TaTi2Sn2Se10 in C2/m, sheet, 1 layer | LDA | work function φ 5.79 eV
CsNaCd2Sb2 in P-3m1, (11-20) surface, 9.7 Å film | PBEsol | electron affinity χ 2.94 eV
Sc4IrPd3 in P4/mmm, No. 123, neutral Sc vacancy (V(Sc)) (next to 8 Pd and 6 Sc), 32-atom supercell | PBEsol | density of states N(E) averaged over approximately EF ± 0.4 eV 0.622 states/eV per atom
Pd7Cu4Ga in P-3m1, No. 164, (10-10)-oriented surface, film 11.0 angstroms in thickness | HSE06 | density of states N(E) averaged over approximately EF ± 0.2 eV 0.271 states/eV per atom
CuAl5 in P4/mmm, No. 123, (101)-oriented surface, film 10.9 angstroms in thickness | vdW-DF3-opt2 (remark: doubtful: it includes the strain energy of another functional's geometry) | E_surf 1.16 J m-2
LiNiSO4F in P-1, neutral Ni vacancy (site 2 of 2), 32-atom cell | RS-DDH (remark: doubtful: a hybrid seldom loses a moment, so this one has probably kept a false state from its start) | calculated largest Eg near the Fermi energy 2.349 eV | calculated gap between the highest occupied and lowest unoccupied levels 2.255 eV | total spin moment per cell 0.000 μB | maximum spin magnetic moment on a single atom 1.791 μB
InVCGe in R3m, No. 160, 2D form, 1-layer slab | rev-vdW-DF2 | density of states N(E) averaged over approximately EF ± 0.2 eV 0.481 states/eV per atom
SrPtAl2 in R-3m, No. 166, neutral B at an interstitial site (B(i)), 32-atom supercell | PBEsol | density of states N(E) averaged over approximately EF ± 0.4 eV 0.466 states/eV per atom
CsCl2 in I4/mmm, No. 139 | EV93 | calculated minimum direct band gap 3.026 eV
TiNb3B4 in Pmm2, No. 25 | HSE06 | density of states N(E) averaged over approximately EF ± 0.4 eV 0.216 states/eV per atom
Ga3N2P in Cmc21, No. 36, (110)-oriented surface, film 10.2 angstroms in thickness | MACE-MPA-0 (machine-learned potential) | E_surf 0.70 J m-2
PtCoGe in P3m1, No. 156, (11-20)-oriented surface, film 6.1 angstroms in thickness | r2SCAN | work function φ 4.83 eV